Simulation summary

Calculations on BaCaTe2 in #160 (constrained to the BaSrTe2 lattice) with rSCAN yield a calculated min. direct gap of 2.420 eV.
Calculations on Ba2O4Pt in #65 with rSCAN yield a calculated min. direct gap of 0.855 eV.
With evGW0@r²SCAN, we obtain for AsMg2SbSr in #156 (constrained to the CaMg2AsSb lattice) a calculated min. direct gap of 2.292 eV.
With GW (G0W0@r²SCAN), we obtain for ZrPt2Se5Te in Cm a calculated min. direct gap of 1.158 eV.
Calculations on HfGe2TiO8 in Imm2 with LDA yield a calculated min. direct gap of 1.497 eV.
With r2SCAN, we obtain for AgCsMgTe2 in #119 a calculated min. direct gap of 2.186 eV.
With mBEEF, we obtain for Bi2Sn2Te5 in #164 a calculated min. direct gap of 0.543 eV.
With vdW-DF3-opt2, we obtain for AsCa2PS6 in #146 (under biaxial strain of -1% in the (0001) plane) a calculated min. direct gap of 2.229 eV.
With r²SCAN+D3(BJ), we obtain for SSe5Zr3 in #156 (constrained to the Sn3SSe5 lattice) a calculated min. direct gap of 1.258 eV.
With PBEsol, we obtain for Cl4HgPbTl2 in #12 (under biaxial strain of -1% in the (100) plane) a calculated min. direct gap of 2.205 eV.
Calculations on MgZn5CdO7 in Cm with LMBJ yield a calculated min. direct gap of 2.567 eV.
Calculations on Cd3Se4Zn in #38 with r²SCAN+SOC yield a calculated min. direct gap of 0.993 eV.
With HSE06, we obtain for Ga5As4Sb in I-4 a calculated min. direct gap of 1.182 eV.
Calculations on rubidium auride in #225 (constrained to the CsAu lattice) with RS-DDH yield a calculated min. direct gap of 3.752 eV.
Calculations on O8PtSSe in #8 ((010) in-plane biaxial strain of +1.6%, no out-of-plane cell relaxation) with rev-vdW-DF2 yield a calculated min. direct gap of 1.823 eV.
With HISS, we obtain for AlGaInP3 in #25 a calculated min. direct gap of 2.496 eV.
Calculations on Al2AsGaP2 in #119 ((001) in-plane biaxial strain of +4.5%, no out-of-plane cell relaxation) with HSE06 yield a calculated min. direct gap of 2.057 eV.
Calculations on CdInAsTe in R3m with HSE06 yield a calculated min. direct gap of 0.345 eV.
With HSE06, we obtain for GeP4SnZn2 in #82 (+3.6% [100]/[001] shear strain) a calculated min. direct gap of 1.837 eV.
With HSE12+SOC, we obtain for CGa2 in #194 (constrained to the Al2C lattice) a calculated min. direct gap of 2.470 eV.
Calculations on CdTe2Zn in #31 with HSE03 yield a calculated min. direct gap of 1.567 eV.
With r2SCAN, we obtain for Ag2CdTiTe4 in I-42m a calculated min. direct gap of 0.912 eV.
Calculations on LiBiTi2O6 in Pmm2 with HSE06 yield a calculated min. direct gap of 4.774 eV.
With HSE06, we obtain for Al2C2Ca in #164 a calculated min. direct gap of 2.781 eV.
With HSE06, we obtain for cadmium metatantalate in #44 (constrained to the ZnTa2O6 lattice) a calculated min. direct gap of 4.542 eV.
Calculations on Al4CdP4Te in #160 (+2% [11-20] uniaxial strain, lateral dimensions fixed) with HISS yield a calculated min. direct gap of 1.911 eV, an energy relative to the unstrained structure of 4.025 meV/atom and a longitudinal stress in uniaxial tension (+) or compression (−) of 2.816 GPa.
Calculations on Al2AsIn2N3 in #8 (constrained to the In2Al2N3P lattice) with HISS+SOC yield a calculated min. direct gap of 0.453 eV.
Calculations on Ba5AsP7 in Cm with evGW0@r²SCAN yield a calculated min. direct gap of 1.826 eV.
Measurements on unstrained InS (β, orthorhombic) find a smallest direct gap of 2.58 eV. Calculations on InS in R3m (on the lattice of InSe) with rVV10 (remark: doubtful: the gap is so narrow that the bands may be crossed or inverted) yield a calculated min. direct gap of 0.043 eV.
Calculations on beta-cristobalite AlPO4 in F-43m with HSE06 yield a calculated min. direct gap of 7.164 eV.
With r2SCAN, we obtain for gallium arsenate in #20 a calculated min. direct gap of 4.024 eV.
With PBE0, we obtain for Al3BP4 in #160 a calculated min. direct gap of 2.779 eV.